Relaxed structures from a DFT study of interstitial H near the interface of HfSiO4 on Si(001)

They can include metastable forms and reference structures, such as a clean host or a free molecule. Learned potentials proposed many of the starting structures, and made any amorphous part.

A periodic cell (H5Hf19O88Si123, charge +1), relaxed in r2SCAN:
235
Lattice="10.8885 0 0 0 10.8885 0 -1.2979 0.0441 32.6726" pbc="T T T"
O 1.205 3.96 0.049
O 3.588 6.835 0.039
O 9.247 1.46 0.121
Si 0.25 5.244 0.449
Si 4.824 5.795 0.42
Si 5.637 10.275 0.455
Si 8.103 2.526 0.619
Si 7.439 8.681 0.616
Si 10.353 0.381 0.675
Si 2.28 2.906 0.729
Si 2.555 7.943 0.719
Si 9.324 4.211 1.717
Si 6.485 1.271 1.762
Si 6.45 6.903 1.775
Si 3.843 9.556 1.843
Si 3.844 4.175 1.885
Si 9.197 9.602 1.869
Si 1.042 1.444 2.033
Si 1.105 6.75 2.051
Si 5.194 2.721 3.139
Si 7.888 5.524 3.072
Si 2.469 0.029 3.217
Si 10.565 8.207 3.208
Si 7.864 0.059 3.269
Si 10.58 2.88 3.276
Si 5.128 8.181 3.268
Si 2.51 5.456 3.372
Si 6.563 4.127 4.483
Si 9.191 6.857 4.548
Si 3.807 1.422 4.562
Si 9.225 1.463 4.592
Si 1.081 9.562 4.557
Si 6.502 9.569 4.606
Si 1.079 4.138 4.672
Si 3.823 6.862 4.684
Si 5.148 0.064 5.944
Si 10.616 0.073 5.905
Si 7.877 2.814 5.94
Si 5.22 5.468 5.93
Si 10.577 5.532 5.943
Si 2.445 2.749 5.968
Si 2.425 8.237 5.972
Si 7.866 8.209 5.951
Si 1.074 1.401 7.324
Si 6.513 1.441 7.285
Si 3.821 4.137 7.285
Si 9.239 4.162 7.316
Si 6.53 6.844 7.332
Si 1.05 6.883 7.306
Si 3.789 9.604 7.326
Si 9.25 9.597 7.268
Si 7.885 0.073 8.62
Si 2.442 5.514 8.62
Si 2.433 0.062 8.702
Si -0.286 2.791 8.666
Si 5.165 2.791 8.659
Si 7.895 5.506 8.705
Si 5.153 8.226 8.672
Si -0.292 8.253 8.656
Si 3.811 1.448 10.028
Si 9.218 1.425 10.011
Si 6.512 4.138 10.044
Si 1.103 4.166 10.002
Si 3.767 6.867 10.022
Si 9.251 6.903 10.036
Si 1.063 9.58 10.047
Si 6.538 9.611 10.004
Si -0.311 0.07 11.366
Si 5.18 0.085 11.37
Si 2.471 2.83 11.377
Si 7.851 2.753 11.404
Si -0.246 5.542 11.356
Si 5.14 5.518 11.374
Si 2.421 8.222 11.416
Si 7.887 8.268 11.39
Si 9.252 4.17 12.646
Si 1.084 1.441 12.655
Si 6.479 6.914 12.705
Si 3.822 9.615 12.713
Si 6.486 1.405 12.827
Si 3.825 4.171 12.792
Si 1.068 6.869 12.811
Si 9.234 9.63 12.782
Si 2.453 0.111 14.015
Si -0.259 2.816 13.968
Si 7.868 5.524 13.961
Si -0.315 8.258 14.148
Si 5.159 8.286 14.12
Si 7.836 0.024 14.203
Si 5.136 2.788 14.207
Si 2.478 5.529 14.168
Si 9.279 1.484 15.351
Si 1.087 4.103 15.403
Si 6.577 4.215 15.432
Si 9.088 6.91 15.402
Si 1.156 9.634 15.408
Si 3.689 1.429 15.539
Si 3.842 6.918 15.534
Si 6.521 9.519 15.658
Si -0.454 5.415 16.516
Si -0.113 0.264 16.634
Si 8.312 3.183 16.637
Si 5.624 5.94 16.691
Si 2.736 8.57 16.819
Si 4.918 10.792 16.827
Si 2.034 2.521 16.889
Si 7.33 7.59 16.9
O 9.395 4.303 17.168
O 0.867 1.395 17.384
O 3.889 9.634 17.505
O 0.311 6.296 17.639
H 10.011 10.41 17.669
O 5.482 0.721 18.124
H 5.279 5.497 18.066
O 7.872 2.585 18.153
O 2.08 8.273 18.296
O 2.43 3.046 18.363
O 7.624 7.563 18.528
H 7.53 3.318 18.702
Hf 0.619 7.181 19.327
O 2.802 0.452 19.596
Si 5.837 0.987 19.659
O 9.878 8.582 19.805
O -0.28 0.404 19.881
O 7.417 0.791 19.936
Hf 1.679 2.023 19.933
Hf 3.169 9.45 19.874
Hf 9.077 1.818 20.035
O 9.838 5.929 20.022
O 5.313 2.427 20.179
O -0.092 3.246 20.154
O 4.431 4.995 20.245
O 2 6.152 20.199
O 4.178 7.711 20.174
O 8.389 3.695 20.427
Hf 8.236 7.33 20.392
O 1.259 9.056 20.438
Si -0.192 9.793 20.563
O 5.298 10.559 20.556
Si 9.793 4.44 20.721
Si 3.549 6.303 20.698
Si 4.383 3.537 20.95
O 2.869 3.045 21.075
O 7.505 9.036 21.366
O 7.059 6.225 21.655
Si 6.359 10.15 21.773
O 1.377 0.936 22.005
O 9.291 1.599 22.029
O 3.173 9.695 22.088
O -0.627 9.877 22.111
O 9.991 4.741 22.307
O 3.529 6.411 22.306
O 9.282 7.358 22.398
O 6.912 0.573 22.53
O 4.974 3.783 22.485
Si 2.671 0.228 22.761
O 5.632 9.18 22.851
O 3.869 1.246 22.982
Si 8.021 1.63 23.106
O 7.436 3.101 23.321
Hf 6.532 4.968 23.329
Si 9.645 6.018 23.256
Hf 7.33 7.883 23.293
Hf 3.966 8.027 23.334
Hf -0.133 0.317 23.385
O 5.679 6.852 23.885
O 1.974 7.914 24.012
O 8.215 5.892 24.067
Hf 4.54 2.649 24.201
O 1.875 10.799 24.163
O 8.908 0.928 24.301
O -0.028 6.122 24.285
O 7.812 9.107 24.681
O 5.806 1.362 24.942
Si 1.3 6.745 24.932
O -0.238 9.948 24.994
O 5.625 4.33 25.145
O 2.433 5.607 25.19
O 3.907 9.011 25.192
O 2.983 3.057 25.342
Hf 1.749 9.359 25.801
Hf 8.859 10.27 25.834
Si 2.517 4.346 26.212
O 0.99 7.596 26.27
Si 5.932 1.083 26.513
Si 4.524 9.222 26.683
O 7.434 0.619 26.921
O -1.064 1.127 26.932
O 1.058 4.261 26.934
O 4.998 10.737 26.888
O 5.69 8.184 27.097
Hf 5.707 4.391 27.222
O 5.623 2.458 27.269
O 1.168 10.559 27.262
O 3.59 4.584 27.429
O 8.97 9.106 27.409
O 3.173 9.094 27.552
O 7.623 4.698 27.724
Si 0.195 0.75 27.828
O 1.139 1.989 28.363
O 5.171 6.139 28.631
Hf 8.389 1.082 28.687
Si 5.8 7.639 28.651
Hf 0.596 4.073 28.785
O 9.563 3.185 28.869
Si 8.47 8.857 28.922
O 3.565 0.82 29.021
Si 8.65 4.586 28.976
O 7.384 7.645 29.035
O -0.917 5.59 29.051
O -0.61 0.312 29.196
Si 2.334 1.671 29.535
O 5.262 3.802 29.506
O 7.832 10.242 29.454
O 1.623 5.693 29.635
O 4.905 8.558 29.61
Hf 3.674 5.035 29.697
Hf 3.346 9.774 29.701
O 7.158 2.058 29.784
O -1.077 8.502 29.824
O 2.42 3.282 29.863
O 1.62 8.749 29.94
O 7.726 4.538 30.316
Si 6.544 3.396 30.42
Hf 0.196 7.014 30.405
O 1.606 0.631 30.559
Hf 0.192 10.093 30.745
O 3.976 5.388 31.576
O 3.862 10.286 31.572
O -0.953 6.114 31.712
O 6.098 3.204 31.95
H 6.562 8.33 31.915
O -1.035 10.826 32.032
O 0.389 8.44 32.064
H 1.677 2.241 32.304

A periodic cell (H5Hf19O88Si123, net moment 1 μB), relaxed in r2SCAN:
235
Lattice="10.8885 0 0 0 10.8885 0 -1.2979 0.0441 32.6726" pbc="T T T"
O 9.232 1.432 0.131
O 1.183 3.942 0.058
O 3.574 6.816 0.057
Si 0.236 5.235 0.443
Si 4.811 5.778 0.427
Si 5.615 10.252 0.44
Si 8.092 2.506 0.621
Si 7.416 8.655 0.617
Si 10.34 0.352 0.675
Si 2.259 2.891 0.741
Si 2.54 7.931 0.719
Si 9.308 4.193 1.719
Si 6.463 1.248 1.754
Si 6.43 6.882 1.788
Si 3.826 9.539 1.845
Si 3.824 4.158 1.894
Si 9.174 9.577 1.869
Si 1.02 1.421 2.039
Si 1.085 6.736 2.05
Si 5.168 2.692 3.141
Si 7.865 5.495 3.079
Si 10.536 8.18 3.213
Si 2.444 10.891 3.221
Si 7.835 0.032 3.266
Si 10.554 2.855 3.281
Si 5.102 8.159 3.275
Si 2.482 5.436 3.376
Si 6.535 4.095 4.489
Si 3.78 1.394 4.568
Si 9.195 1.434 4.592
Si 9.164 6.827 4.556
Si 1.053 9.534 4.562
Si 6.475 9.544 4.612
Si 1.052 4.112 4.677
Si 3.794 6.838 4.689
Si 10.582 0.041 5.909
Si 7.845 2.776 5.946
Si 5.186 5.437 5.933
Si 5.116 0.033 5.952
Si 2.413 2.718 5.974
Si 10.544 5.499 5.954
Si 2.392 8.205 5.98
Si 7.834 8.176 5.957
Si 1.04 1.367 7.329
Si 6.48 1.406 7.297
Si 3.787 4.106 7.292
Si 9.204 4.123 7.325
Si 1.018 6.849 7.317
Si 6.495 6.808 7.338
Si 3.754 9.571 7.335
Si 9.216 9.563 7.274
Si 7.846 0.028 8.632
Si 2.406 5.475 8.633
Si 2.393 0.025 8.711
Si -0.321 2.751 8.677
Si 5.127 2.758 8.667
Si 7.849 5.46 8.711
Si -0.332 8.215 8.665
Si 5.115 8.186 8.681
Si 3.771 1.414 10.033
Si 9.175 1.385 10.017
Si 1.069 4.123 10.017
Si 3.729 6.828 10.036
Si 9.211 6.852 10.033
Si 6.5 9.56 10.02
Si 6.462 4.102 10.066
Si 1.021 9.543 10.058
Si -0.361 0.029 11.376
Si 5.137 0.048 11.367
Si 7.806 2.708 11.413
Si 2.437 2.789 11.401
Si -0.294 5.495 11.362
Si 5.087 5.48 11.408
Si 2.375 8.175 11.426
Si 7.842 8.193 11.399
Si 1.03 1.405 12.665
Si 9.203 4.126 12.654
Si 3.778 9.58 12.705
Si 6.44 1.358 12.833
Si 3.777 4.134 12.841
Si 1.019 6.814 12.819
Si 6.446 6.847 12.75
Si 9.189 9.562 12.773
Si 2.392 0.06 14.008
Si -0.332 2.772 13.987
Si 7.824 5.429 14.019
Si 5.114 8.263 14.118
Si 5.122 2.755 14.238
Si 2.387 5.474 14.218
Si -0.36 8.203 14.152
Si 7.789 10.843 14.184
Si 9.231 1.388 15.291
Si 9.041 6.861 15.407
Si 1.099 9.591 15.414
Si 3.629 1.4 15.499
Si 0.96 4.053 15.47
Si 6.604 4.088 15.536
Si 3.789 6.901 15.515
Si 6.475 9.492 15.67
Si -0.195 0.214 16.63
Si -0.557 5.393 16.623
Si 5.556 5.892 16.65
Si 2.71 8.56 16.822
Si 4.88 10.815 16.806
Si 1.972 2.451 16.886
Si 7.274 7.545 16.884
O 0.856 1.285 17.37
O 9.267 4.465 17.445
Si 7.904 3.553 17.509
O 3.838 9.667 17.515
O 0.339 6.311 17.622
H 9.945 10.339 17.657
H 5.136 5.521 18.022
O 5.369 0.836 18.091
O 8.374 2.096 18.051
O 2.089 8.247 18.307
O 2.389 2.961 18.365
H 6.996 4.174 18.497
O 7.625 7.522 18.492
Hf 0.611 7.164 19.329
O 3.181 0.631 19.627
Si 4.811 0.993 19.598
O -0.242 0.416 19.849
O 9.936 8.554 19.778
Hf 8.922 1.678 19.942
Hf 3.216 9.402 19.885
Hf 1.565 2.089 19.993
O 9.854 5.868 20.014
O 4.193 7.729 20.067
O 5.131 2.433 20.232
O -0.058 3.253 20.159
O 7.573 0.36 20.267
O 4.398 5.039 20.252
O 2.002 6.214 20.277
Hf 8.264 7.268 20.348
O 1.301 9.155 20.398
O 5.248 10.529 20.449
O 8.388 3.588 20.454
Si -0.191 9.81 20.533
Si 9.762 4.369 20.731
Si 3.562 6.36 20.713
Si 4.292 3.613 21.008
O 2.75 3.169 21.093
O 7.627 8.968 21.255
Si 6.664 10.352 21.417
O 7.081 6.202 21.648
O 1.421 0.94 21.898
O 9.383 1.643 22.096
O 3.212 9.76 22.053
O -0.604 9.89 22.089
O 9.99 4.718 22.305
O 3.645 6.581 22.294
O 9.322 7.349 22.337
O 4.941 3.871 22.505
O 6.953 0.573 22.617
O 5.774 9.242 22.597
Si 2.703 0.287 22.722
O 3.866 1.351 22.921
Si 8.061 1.665 23.103
Si 9.69 6.03 23.221
Hf 7.377 7.996 23.186
Hf -0.147 0.387 23.323
Hf 6.589 5.028 23.33
Hf 4.164 8.191 23.318
O 7.393 3.111 23.354
O 5.767 6.958 23.888
O 2.114 7.991 24.021
O 8.28 5.899 24.057
O 1.888 10.89 24.11
Hf 4.59 2.682 24.204
O 0.073 6.185 24.18
O 8.933 0.988 24.341
O 7.873 9.136 24.648
Si 1.375 6.816 24.878
O 5.708 1.306 25.004
O -0.204 10.018 24.965
O 5.647 4.377 25.164
O 2.469 5.656 25.203
O 4.009 9.206 25.159
O 3.024 3.104 25.332
Hf 1.776 9.427 25.731
Hf 8.885 10.317 25.793
Si 2.542 4.385 26.204
O 0.996 7.671 26.201
Si 5.934 1.097 26.569
Si 4.559 9.267 26.686
O 7.47 0.681 26.909
O -1.032 1.173 26.942
O 1.081 4.28 26.927
O 5.684 8.165 27.067
O 5.083 10.733 27.076
Hf 5.725 4.422 27.212
O 1.228 10.621 27.227
O 5.641 2.492 27.294
O 3.602 4.609 27.443
O 8.992 9.164 27.398
O 3.187 9.097 27.515
O 7.641 4.718 27.734
Si 0.229 0.773 27.815
O 1.149 2.017 28.388
O 5.199 6.147 28.644
Si 5.818 7.652 28.625
Hf 8.425 1.101 28.671
Hf 0.614 4.097 28.774
O 9.583 3.207 28.882
Si 8.488 8.891 28.9
Si 8.661 4.6 28.985
O 7.401 7.677 29.006
O 3.553 0.846 29.058
O -0.909 5.611 29.055
O -0.574 0.304 29.179
O 5.265 3.811 29.532
O 7.856 10.269 29.456
Si 2.326 1.698 29.573
O 1.633 5.719 29.632
O 4.922 8.571 29.586
Hf 3.691 5.048 29.694
Hf 3.36 9.778 29.658
O 7.185 2.074 29.774
O -1.069 8.513 29.815
O 2.423 3.311 29.889
O 1.627 8.777 29.924
O 7.736 4.549 30.328
Si 6.558 3.399 30.42
Hf 0.19 7.021 30.395
O 1.587 0.676 30.604
Hf 0.205 10.107 30.74
O 3.976 5.391 31.586
O 3.846 10.261 31.558
O -0.95 6.109 31.712
O 6.107 3.191 31.949
H 6.537 8.293 31.92
O -1.044 10.804 32.034
O 0.398 8.435 32.054
H 1.665 2.229 32.325

A periodic cell (H5Hf19O88Si123, charge +1), relaxed in HSE06:
235
Lattice="10.8885 0 0 0 10.8885 0 -1.2979 0.0441 32.6726" pbc="T T T"
O 9.238 1.439 0.144
O 1.174 3.946 0.089
O 3.574 6.817 0.066
Si 4.81 5.78 0.44
Si 0.234 5.24 0.469
Si 5.623 10.266 0.487
Si 8.097 2.511 0.625
Si 10.343 0.363 0.696
Si 2.547 7.929 0.742
Si 7.416 8.671 0.655
Si 2.252 2.896 0.76
Si 9.305 4.201 1.731
Si 6.472 1.264 1.774
Si 6.425 6.89 1.803
Si 3.822 4.165 1.905
Si 3.828 9.543 1.869
Si 9.177 9.594 1.894
Si 1.018 1.431 2.062
Si 1.086 6.744 2.07
Si 7.864 5.508 3.087
Si 2.445 0.012 3.235
Si 5.171 2.707 3.151
Si 10.539 8.194 3.227
Si 7.84 0.05 3.285
Si 10.55 2.869 3.294
Si 5.103 8.166 3.292
Si 2.485 5.444 3.389
Si 6.534 4.114 4.493
Si 3.78 1.409 4.573
Si 9.193 1.453 4.609
Si 9.162 6.842 4.561
Si 1.054 9.548 4.571
Si 6.476 9.559 4.62
Si 1.049 4.127 4.686
Si 3.792 6.85 4.702
Si 10.585 0.058 5.913
Si 5.188 5.453 5.938
Si 5.116 0.051 5.954
Si 2.413 2.733 5.976
Si 7.839 2.802 5.951
Si 10.542 5.518 5.956
Si 2.391 8.223 5.985
Si 7.835 8.194 5.96
Si 1.04 1.385 7.329
Si 6.47 1.434 7.295
Si 3.785 4.125 7.29
Si 9.198 4.147 7.325
Si 6.495 6.83 7.337
Si 1.012 6.871 7.315
Si 3.753 9.593 7.333
Si 9.218 9.583 7.272
Si 7.851 0.065 8.611
Si 2.403 5.499 8.62
Si 2.393 0.046 8.709
Si -0.325 2.773 8.665
Si 5.114 2.778 8.671
Si 7.847 5.486 8.711
Si -0.333 8.235 8.665
Si 5.116 8.212 8.671
Si 3.754 1.438 10.042
Si 9.176 1.412 10.009
Si 1.06 4.147 9.995
Si 3.724 6.855 10.016
Si 9.21 6.876 10.035
Si 6.503 9.607 9.984
Si 6.458 4.124 10.054
Si 1.021 9.566 10.052
Si -0.357 0.057 11.366
Si 5.148 0.076 11.35
Si 7.806 2.737 11.399
Si 2.398 2.815 11.395
Si -0.291 5.507 11.351
Si 5.077 5.505 11.379
Si 2.377 8.2 11.412
Si 7.844 8.258 11.362
Si 9.202 4.144 12.65
Si 0.994 1.44 12.688
Si 6.428 6.924 12.67
Si 3.787 9.609 12.677
Si 6.449 1.388 12.818
Si 3.748 4.162 12.802
Si 1.021 6.833 12.798
Si 9.196 9.599 12.762
Si 7.835 5.554 13.907
Si 2.428 0.11 13.971
Si -0.389 2.776 14.043
Si -0.349 8.225 14.124
Si 5.106 8.279 14.092
Si 5.095 2.788 14.178
Si 2.377 5.492 14.201
Si 7.787 10.862 14.176
Si 6.516 4.282 15.336
Si 1.19 9.568 15.332
Si 9.247 1.304 15.414
Si 9.042 6.899 15.387
Si 3.656 1.43 15.494
Si 0.957 4.072 15.461
Si 3.795 6.908 15.496
Si 6.47 9.496 15.633
Si -0.055 0.127 16.595
Si -0.581 5.404 16.595
Si 5.57 5.959 16.638
O 8.501 2.01 16.733
Si 2.753 8.571 16.774
Si 4.9 10.82 16.788
Si 1.992 2.474 16.858
Si 7.293 7.588 16.884
Si 7.903 3.506 17.028
O 0.878 1.306 17.313
O 9.196 4.459 17.378
O 3.873 9.663 17.483
O 0.274 6.326 17.619
H 10.123 10.273 17.667
H 5.217 5.453 17.987
O 5.446 0.788 18.065
O 2.404 2.995 18.328
H 7.123 3.408 18.275
O 2.095 8.288 18.252
O 7.639 7.574 18.504
Hf 0.66 7.194 19.297
O 2.885 0.473 19.645
O 7.517 1.049 19.633
Si 5.907 1.083 19.568
O 9.93 8.596 19.802
Hf 3.197 9.456 19.797
O -0.199 0.409 19.89
Hf 1.766 2.042 19.968
O 9.906 5.959 20.026
Hf 9.205 1.854 20.123
O 4.231 7.75 20.12
O 5.341 2.467 20.168
O 0.001 3.271 20.176
O 4.499 5.043 20.243
O 2.066 6.182 20.152
O 8.498 3.701 20.385
Hf 8.28 7.342 20.357
O 1.315 9.057 20.416
O 5.479 10.63 20.48
Si -0.129 9.797 20.558
Si 9.873 4.472 20.712
Si 3.605 6.349 20.665
Si 4.45 3.587 20.945
O 2.934 3.109 21.078
O 7.572 9.058 21.339
O 7.126 6.255 21.648
Si 6.435 10.178 21.739
O 1.439 0.962 22.022
O 9.393 1.628 22.08
O 3.25 9.722 22.065
O -0.551 9.893 22.106
O -0.844 4.769 22.298
O 3.582 6.488 22.268
O 7.035 0.617 22.427
O 9.335 7.383 22.383
O 5.041 3.814 22.483
Si 2.735 0.24 22.753
O 5.704 9.233 22.828
O 3.919 1.269 22.993
Si 8.089 1.655 23.128
Si 9.7 6.049 23.24
O 7.503 3.12 23.327
Hf 6.59 5.001 23.332
Hf 7.397 7.911 23.265
Hf 4.025 8.076 23.322
Hf -0.065 0.32 23.396
O 5.74 6.887 23.851
O 2.047 7.922 24.025
O 8.274 5.923 24.055
O 1.934 10.791 24.149
Hf 4.596 2.675 24.198
O 8.957 0.927 24.311
O 0.028 6.152 24.263
O 7.881 9.114 24.67
O 5.873 1.38 24.922
Si 1.353 6.757 24.929
O -0.183 9.965 25.004
O 5.679 4.358 25.138
O 2.463 5.605 25.196
O 3.961 9.031 25.198
O 3.041 3.073 25.339
Hf 1.798 9.368 25.805
Hf 8.907 10.266 25.844
Si 2.556 4.347 26.216
O 1.035 7.607 26.262
Si 5.982 1.098 26.494
Si 4.562 9.25 26.691
O 7.473 0.617 26.917
O 1.104 4.245 26.939
O 5.033 10.767 26.872
O -1.033 1.12 26.953
O 5.716 8.21 27.12
O 5.672 2.475 27.241
Hf 5.742 4.407 27.227
O 1.198 10.567 27.263
O 3.627 4.59 27.432
O 8.997 9.105 27.422
O 3.209 9.124 27.552
O 7.653 4.707 27.738
Si 0.226 0.743 27.846
O 1.159 1.985 28.385
O 5.189 6.15 28.638
Hf 8.42 1.081 28.69
Si 5.816 7.651 28.666
Hf 0.621 4.072 28.785
O 9.587 3.183 28.869
Si 8.493 8.858 28.933
Si 8.675 4.578 28.987
O 7.397 7.659 29.05
O 3.579 0.82 29.058
O -0.891 5.578 29.068
O -0.584 0.304 29.209
O 5.293 3.814 29.506
O 7.863 10.246 29.459
Si 2.346 1.669 29.56
O 1.64 5.688 29.643
O 4.915 8.558 29.626
Hf 3.695 5.034 29.712
Hf 3.361 9.776 29.73
O 7.179 2.06 29.772
O -1.06 8.496 29.84
O 2.439 3.282 29.87
O 1.63 8.759 29.958
O 7.753 4.525 30.325
Si 6.569 3.388 30.42
Hf 0.208 7.005 30.428
O 1.615 0.635 30.582
Hf 0.2 10.091 30.77
O 3.967 5.38 31.595
O 3.859 10.273 31.603
O -0.937 6.104 31.733
O 6.114 3.186 31.944
H 6.535 8.321 31.955
O 0.401 8.431 32.076
O -1.032 10.809 32.062
H 1.638 2.235 32.327

A periodic cell (H5Hf19O88Si123, charge -1), relaxed in HSE06:
235
Lattice="10.8885 0 0 0 10.8885 0 -1.2979 0.0441 32.6726" pbc="T T T"
O 1.204 3.943 0.1
O 3.604 6.825 0.106
O 9.26 1.432 0.172
Si 4.832 5.778 0.449
Si 0.253 5.23 0.478
Si 5.628 10.249 0.457
Si 7.434 8.661 0.647
Si 10.359 0.347 0.714
Si 8.117 2.502 0.65
Si 2.554 7.93 0.738
Si 2.283 2.893 0.77
Si 9.336 4.186 1.749
Si 6.489 1.241 1.776
Si 6.458 6.877 1.806
Si 3.852 4.159 1.916
Si 3.849 9.533 1.867
Si 9.192 9.576 1.902
Si 1.05 1.418 2.063
Si 1.11 6.733 2.075
Si 7.897 5.496 3.098
Si 5.2 2.692 3.155
Si 10.564 8.179 3.234
Si 2.479 10.891 3.241
Si 7.861 0.032 3.291
Si 10.588 2.852 3.302
Si 5.133 8.155 3.288
Si 2.515 5.435 3.395
Si 6.571 4.092 4.5
Si 3.818 1.394 4.581
Si 9.232 1.43 4.608
Si 9.199 6.823 4.573
Si 1.09 9.53 4.574
Si 6.508 9.536 4.626
Si 1.09 4.108 4.691
Si 3.832 6.834 4.703
Si 10.623 0.038 5.918
Si 5.227 5.434 5.942
Si 5.158 0.033 5.958
Si 2.454 2.716 5.985
Si 7.885 2.775 5.953
Si 10.585 5.496 5.961
Si 2.433 8.204 5.987
Si 7.872 8.174 5.968
Si 1.083 1.361 7.335
Si 6.529 1.399 7.3
Si 3.833 4.1 7.298
Si 9.247 4.119 7.326
Si 1.063 6.842 7.317
Si 6.539 6.804 7.345
Si 3.8 9.572 7.332
Si 9.262 9.558 7.279
Si 7.897 0.024 8.635
Si 2.453 5.473 8.632
Si 2.445 0.022 8.707
Si -0.28 2.744 8.674
Si 5.181 2.753 8.663
Si 7.901 5.457 8.71
Si -0.28 8.209 8.661
Si 5.163 8.192 8.674
Si 3.834 1.405 10.023
Si 9.228 1.377 10.022
Si 1.111 4.114 10.003
Si 3.78 6.836 10.021
Si 9.266 6.848 10.029
Si 1.08 9.531 10.045
Si 6.553 9.556 10.018
Si 6.521 4.094 10.057
Si 5.197 0.043 11.368
Si 7.853 2.698 11.414
Si 2.498 2.788 11.365
Si -0.241 5.488 11.353
Si 5.154 5.496 11.37
Si 2.432 8.173 11.421
Si 7.902 8.191 11.392
Si -0.291 10.901 11.36
Si 1.128 1.379 12.626
Si 9.258 4.117 12.644
Si 6.509 6.843 12.737
Si 3.848 9.563 12.704
Si 6.489 1.354 12.844
Si 3.831 4.159 12.77
Si 1.077 6.805 12.806
Si 9.254 9.553 12.757
Si -0.227 2.747 13.91
Si 2.472 0.043 14.006
Si 7.863 5.413 14.013
Si -0.308 8.178 14.138
Si 5.182 8.243 14.118
Si 5.127 2.792 14.179
Si 2.48 5.483 14.183
Si 7.858 10.815 14.17
Si 9.305 1.418 15.244
Si 1.063 4.034 15.388
Si 9.098 6.826 15.409
Si 1.182 9.545 15.376
Si 3.687 1.425 15.478
Si 6.603 4.081 15.521
Si 3.868 6.891 15.522
Si 6.526 9.466 15.668
H 6.538 1.398 16.132
Si -0.121 0.177 16.54
Si -0.516 5.269 16.548
Si 5.462 0.464 16.624
Si 8.329 2.926 16.743
Si 5.634 5.876 16.671
Si 2.768 8.54 16.834
Si 2.01 2.44 16.866
Si 7.333 7.535 16.876
O 9.334 4.165 17.159
O 0.905 1.257 17.281
O 3.75 9.59 17.649
H 10 10.332 17.576
O 0.251 6.077 17.709
O 8.226 2.051 18.088
H 5.246 5.497 18.052
O 5.374 0.925 18.189
O 2.001 8.041 18.197
O 2.324 2.967 18.36
O 7.648 7.534 18.487
Hf 0.569 7.122 19.295
Hf 3.222 9.4 19.644
O 3.136 0.679 19.673
Si 4.758 1.023 19.651
O -0.317 0.459 19.822
O 9.932 8.546 19.78
Hf 8.831 1.723 19.945
Hf 1.517 2.108 20.007
O 9.772 5.87 20.034
O 4.106 7.719 20.072
O -0.143 3.252 20.171
O 1.311 9.258 20.223
O 7.516 0.386 20.31
O 5.064 2.458 20.311
O 4.312 5.063 20.284
O 1.905 6.23 20.361
Hf 8.244 7.301 20.361
O 8.303 3.622 20.473
Si -0.185 9.843 20.467
O 5.196 10.543 20.472
Si 9.687 4.378 20.745
Si 3.474 6.384 20.748
Si 4.213 3.642 21.046
O 2.672 3.206 21.117
O 7.588 8.989 21.27
Si 6.609 10.366 21.432
O 7.05 6.234 21.669
O 1.37 0.969 21.91
O -0.563 9.892 22.035
O 9.316 1.649 22.117
O 3.162 9.773 22.118
O 9.935 4.729 22.317
O 3.59 6.609 22.325
O 9.277 7.364 22.367
O 4.868 3.913 22.539
O 5.737 9.252 22.609
Si 2.648 0.298 22.729
O 6.899 0.569 22.652
O 3.79 1.381 22.964
Si 7.997 1.67 23.123
Si 9.639 6.037 23.234
Hf 7.321 8.01 23.191
Hf -0.201 0.39 23.293
Hf 6.536 5.065 23.326
Hf 4.082 8.246 23.297
O 7.302 3.102 23.378
O 5.724 6.967 23.883
O 2.046 7.998 24.049
O 1.811 0.035 24.117
O 8.235 5.894 24.071
Hf 4.567 2.691 24.213
O 0.022 6.18 24.2
O 8.881 0.99 24.354
O 7.83 9.122 24.684
Si 1.312 6.823 24.904
O 5.664 1.311 25.039
O -0.261 10.022 24.953
O 5.622 4.393 25.196
O 2.412 5.676 25.25
O 3.934 9.213 25.188
O 3.013 3.134 25.356
Hf 1.703 9.444 25.709
Hf 8.838 10.323 25.79
Si 2.521 4.399 26.23
O 0.929 7.69 26.215
Si 5.895 1.099 26.595
Si 4.497 9.275 26.706
O 7.427 0.674 26.938
O 9.814 1.185 26.976
O 1.07 4.268 26.964
O 5.619 8.169 27.085
O 5.043 10.733 27.095
Hf 5.708 4.423 27.215
O 1.188 10.643 27.216
O 5.622 2.495 27.326
O 8.972 9.198 27.427
O 3.584 4.619 27.47
O 3.146 9.113 27.562
Si 0.194 0.776 27.831
O 7.624 4.714 27.752
O 1.114 2.01 28.422
Si 5.782 7.654 28.635
Hf 8.398 1.093 28.687
O 5.185 6.142 28.663
Hf 0.59 4.09 28.8
O 9.561 3.208 28.905
Si 8.463 8.9 28.916
Si 8.639 4.594 29
O 7.367 7.696 29.002
O 3.518 0.841 29.093
O -0.93 5.603 29.082
O -0.598 0.297 29.198
O 7.839 10.27 29.496
Si 2.291 1.691 29.6
O 5.245 3.807 29.583
O 4.892 8.556 29.614
Hf 3.678 5.038 29.712
O 1.607 5.71 29.666
Hf 3.338 9.771 29.677
O 7.176 2.078 29.802
O -1.1 8.503 29.837
O 2.395 3.303 29.907
O 1.6 8.779 29.945
O 7.72 4.552 30.343
Si 6.551 3.398 30.448
Hf 0.163 7.011 30.411
O 1.557 0.671 30.633
Hf 0.18 10.097 30.754
O 3.967 5.39 31.605
O 3.847 10.261 31.584
O -0.949 6.097 31.748
O 6.131 3.19 31.985
H 6.567 8.302 31.954
O 0.407 8.418 32.073
O -1.038 10.779 32.08
H 1.68 2.237 32.344
